Calculated properties

HSE run on yttrium indium carbide (Y6In2C) (Fm-3m), (111) surface plane, slab thickness = 11.2 Å finished: density of states within about 0.2 eV of the Fermi energy = 0.507 states/eV per atom
GGA-PBEsol run on Bi5Se8 (F-43m) finished: Poisson's ratio from the Hill-averaged bulk and shear moduli = 0.427, polycrystalline longitudinal sound velocity = 2.317 km/s, polycrystalline transverse sound velocity = 0.826 km/s, Debye temperature (elastic) = 87.29 K
HSE run on CsAsF4 (C2) finished: shortest nearest-neighbor distance = 1.751 angstrom
GGA-PBEsol run on Zn2Cd3S2Se3 (R3m) finished: hole effective mass (harmonic mean over directions) = 0.239 mₑ